| formula | case | functional | remark | result |
|---|---|---|---|---|
| α-cristobalite SiO₂(101) with a single-silanol density of 4.9 nm⁻² | band of the C-C stretch of CH bonded to two C and Ru (the lower in wavenumber of 2 such; one mode per cell) at the reacting site after the step O-H* + RuCpEt(CO)2 → O-Ru(C5H5)(CO)2* + C2H6, in-plane cell area of 1.6 nm² | r2SCAN+rVV10 | not checked against measurements; the product may have lower forms | infrared band strength per cell for out-of-plane polarisation 0.9 km/mol |
| β-Si₃N₄(0001) functionalized with NH₂ at 6.0/nm² and NH at 6.0/nm² | band of the antisymmetric N-H stretch of weakly hydrogen-bonded NH2 bonded to Si (2 modes per cell) at the reacting site after the step N-H* + Mo(NtBu)2(NMe2)2 → N-Mo(NtBu)2(NMe2)* + HNMe2, in-plane cell area of 1.5 nm² | PBEsol | not checked against measurements; the product may have lower forms; rough, from few k-points | integrated IR absorption intensity per cell, summed over both in-plane polarisations 430 km/mol |